Calculated properties

Pt5Au (space group Cmmm)
functional: r²SCAN
lowest Γ-point phonon frequency excluding acoustic modes (imaginary reported as negative): 89.87 1/cm

rhombohedral ordered CaHg₀.₅Zn₀.₅S₂ (space group R3m)
functional: vdW-DF2
heat of formation: -1.31 eV per atom

RhAsSe (space group P213)
functional: GGA-PBEsol
average volume per atom: 17.3 Å³/atom

orthorhombic RhPt₅ (space group Cmmm), +1.5% biaxial strain in the (010) plane
functional: PBEsol+DMFT
long-time d-shell moment in the paramagnet (maximum over sites): 0.289 μB
largest instantaneous d-shell magnetic moment: 1.302 μB
mass enhancement m*/m: 1.082

orthorhombic Mo₂PtCu (space group Pmm2)
functional: SevenNet-0 (machine-learned potential)
heat of formation: -0.13 eV per atom

tetragonal Ca₅Sb₂OTe (space group P4/mmm)
functional: r²SCAN
average volume per atom: 27.3 Å³/atom

orthorhombic CoAsS (space group Pmn2₁), +1.2% shear strain between [010] and [001]
functional: r²SCAN
lowest Γ-point phonon frequency excluding acoustic modes (imaginary reported as negative): 161.6 1/cm

VNb2 (space group Cmmm)
functional: PET-MAD-S 1.6 (machine-learned potential)
heat of formation: 0.03 eV per atom

tetragonal TiNbGe₂As₂ (space group P4mm)
functional: TM
density of electronic states g(E) within roughly 0.4 eV on either side of the Fermi level: 0.297 states/eV per atom

monoclinic Li₃TaO₄ (space group C2/m), -1% biaxial strain in the (001) plane
functional: r²SCAN
remark: without LO-TO splitting
ω_max(Γ): 761 1/cm

L12 TiCo₃ (space group Pm-3m), -2.4% biaxial strain in the (111) plane
functional: LDA
density of electronic states g(E) within roughly 0.2 eV on either side of the Fermi level: 1.250 states/eV per atom
average band velocity magnitude at EF: 2.557 10⁵ m/s
maximum site-projected spin moment: 0.000 μB
E_strained − E_unstrained: 23.92 meV/atom
average in-plane normal stress (+ tensile, − compressive): -15.78 GPa

rhombohedral Cs₂KInCl₆ (space group R-3)
functional: HSE
theoretical electronic band gap: 5.10 eV

cubic ScRhCuSi (space group F-43m)
functional: HSE
average volume per atom: 14.3 Å³/atom

tetragonal Zr₄Ag (space group I4/mmm)
functional: r²SCAN
lattice constant a: 3.204 Å
lattice parameter c: 21.38 Å
mass density: 7.156 g/cm^3
nearest-neighbor distance averaged over all atoms: 3.081 Å

monoclinic Zr₂CoNi (space group P2₁/m), at 4 GPa
functional: HSE
density of electronic states g(E) within roughly 0.2 eV on either side of the Fermi level: 0.609 states/eV per atom

BaCaSbF (space group P4/nmm)
functional: GGA-PBEsol
remark: without LO-TO splitting
ω_max(Γ): 233 1/cm